DFT results

Within vdW-DF, copper substituting for mercury (next to 2 Se and 2 Te) in ordered Cd0.6Hg0.4Se0.8Te0.2 [P1, no. 1] (1 of 6 replaced) (remark: doubtful: it includes the strain energy of another functional's geometry) is found to have a substitutional energy of 0.87 eV.
Within GGA-PBEsol, Si substituting for Fe in hcp Fe [P63/mmc] (1 in 36) (remark: doubtful) is found to have a substitutional energy of -1.11 eV.
Within SOGGA, Ga substituting for In (site 2 of 2) in CoIn [P6/mmm] (1 in 18) (remark: doubtful: it includes the strain energy of another functional's geometry) is found to have a substitutional energy of -0.41 eV.
Within BEEF-vdW, bromine substituting for selenium (4-fold site) in Chevrel-phase LaMo6Se8 (1 of 16 replaced) is found to have a substitutional energy of 0.19 eV.
Within PET-OMat-S (machine-learned potential), bismuth substituting for lead in PbTe3 [P4/nmm, no. 129] (1 of 8 replaced) is found to have a substitutional energy of 0.50 eV.
Platinum substituting for palladium (site 2 of 4) in Pd9Ni2Te [P4/mmm, no. 123] (1 of 18 replaced) was studied in GGA-PBEsol, where its substitutional energy equals -0.21 eV.
Within optB88-vdW, Ti substituting for Hf in YHfGe [P4/nmm] (1 in 8) (remark: doubtful: it includes the strain energy of another functional's geometry) is found to have a substitutional energy of -0.01 eV.
Fe substituting for W in WRh3 [P63/mmc] (1 in 6) was studied in GGA-PBEsol, where its substitutional energy equals 1.00 eV.
Within optPBE-vdW, titanium substituting for vanadium (site 2 of 2) in V4AuC2S [P-6m2, no. 187] (1 of 16 replaced) (remark: doubtful: it includes the strain energy of another functional's geometry) is found to have a substitutional energy of -0.83 eV.
Within MACE-MPA-0 (machine-learned potential), gallium substituting for zinc in Sr2ZnIn2 [C2/m, no. 12] (1 of 6 replaced) is found to have a substitutional energy of -0.34 eV.
Y substituting for Ta in A15 Ta3Au [Pm-3n] (1 in 24) was studied in MACE-MPA-0 (machine-learned potential), where its substitutional energy equals 0.64 eV.
Within GGA-PBEsol, titanium substituting for gallium in ZB GaAs (1 of 16 replaced) is found to have a substitutional energy of 0.81 eV.
Within r2SCAN+rVV10, zinc substituting for cadmium in BeCd4Te5 [I-4, no. 82] (1 of 12 replaced) (remark: doubtful: it includes the strain energy of another functional's geometry) is found to have a substitutional energy of 0.01 eV.
Zinc substituting for copper in RbCu4Se3 [P4/mmm, no. 123] (1 of 16 replaced) was studied in HSE06 hybrid DFT, where its substitutional energy equals -1.01 eV.
Nickel substituting for cobalt (site 2 of 4) in Mn3Co7Pt2 [Pm, no. 6] (1 of 14 replaced) was studied in N12 (remark: doubtful: it includes the strain energy of another functional's geometry), where its substitutional energy equals -0.10 eV.
Gold substituting for nickel in O1-NiO2 (1 of 9 replaced) was studied in r2SCAN+D3(BJ) (remark: doubtful), where its substitutional energy equals 4.20 eV.
Cd substituting for Ta in C15 TaV2 [Fd-3m] (1 in 8) was studied in MACE-MPA-0 (machine-learned potential), where its substitutional energy equals 1.75 eV.
Silver substituting for copper in TiNb3Co7Cu [R3m, no. 160] (1 of 4 replaced) was studied in r2SCAN+rVV10, where its substitutional energy equals 1.58 eV.
Silicon substituting for selenium in skippenite (Bi2Se2Te) [R-3m, no. 166] (1 of 14 replaced) was studied in HSE06+D3(BJ), where its substitutional energy equals 2.57 eV.
Silicon substituting for germanium in Sr2AlGeAs [P-1, no. 2] (1 of 6 replaced) was studied in GGA-PBEsol, where its substitutional energy equals 0.43 eV.
Within PET-OMat-S (machine-learned potential), germanium substituting for vanadium in CsVCl6 [F-43m, no. 216] (1 of 4 replaced) is found to have a substitutional energy of 2.61 eV.
Silver substituting for iridium in V6IrAl [Pm-3, no. 200] (1 of 4 replaced) was studied in DFT-LDA (remark: doubtful: it includes the strain energy of another functional's geometry), where its substitutional energy equals 3.15 eV.
Bi substituting for Sb (4-fold site) in Ca2Rh4InSb3 [C222] (1 in 9) was studied in SevenNet-0 (machine-learned potential), where its substitutional energy equals 0.61 eV.
Mercury substituting for sodium in Na2ZnSn2S6 [Fdd2, no. 43] (1 of 8 replaced) was studied in r2SCAN meta-GGA, where its substitutional energy equals 3.13 eV.
Within HSE06 hybrid DFT, phosphorus substituting for nitrogen in Ca3GaN [Pm-3m, no. 221] (1 of 7 replaced) (remark: doubtful: it includes the strain energy of another functional's geometry) is found to have a substitutional energy of 0.16 eV.
Within SOGGA, molybdenum substituting for hafnium in Sc4Hf3TaN8 [R-3m, no. 166] (1 of 6 replaced) (remark: doubtful: it includes the strain energy of another functional's geometry) is found to have a substitutional energy of 3.00 eV.
Within PET-MAD-S 1.6 (machine-learned potential), aluminum substituting for tin (site 2 of 3) in ordered Sn0.5Ge0.5 [P-1, no. 2] (1 of 12 replaced) is found to have a substitutional energy of 0.03 eV.
Within optPBE-vdW, iridium substituting for platinum (10-fold site) in MoPt2Si3 [Pmc21, no. 26] (1 of 8 replaced) (remark: doubtful: it includes the strain energy of another functional's geometry) is found to have a substitutional energy of -0.03 eV.
Within r2SCAN+SOC, fluorine substituting for boron in MoAlB4 [Immm, no. 71] (1 of 16 replaced) (remark: doubtful: it includes the strain energy of another functional's geometry) is found to have a substitutional energy of 0.31 eV.
Molybdenum at a substitutional site in c-Si (1 of 54 replaced) was studied in PET-OMat-S (machine-learned potential), where its substitutional energy equals 3.23 eV.
Within MS0, fluorine substituting for oxygen in YAgPd6O8 [Pm-3, no. 200] (1 of 16 replaced) (remark: doubtful: it includes the strain energy of another functional's geometry) is found to have a substitutional energy of 0.43 eV.
V substituting for Nb in Ta2NbMoSe8 [P-6m2] (1 in 4) was studied in rVV10, where its substitutional energy equals 0.47 eV.